Calculated properties

Formula & Symmetry & System & Method & Remark & Electron affinity [eV] & lab value \\
\hline
cadmium tin phosphide (CdSnP$_2$) & #160 & (11$\bar{2}$0) facet, 4.2 Å thin film & DFT (PBEsol) & - & 4.20 & CdSnP2 (chalcopyrite, I-42d): electron affinity 4.41 eV \\
Ga6TeSe5 & Cm & sheet, 1 layer & PBE+D3(BJ) & doubtful & 3.77 & - \\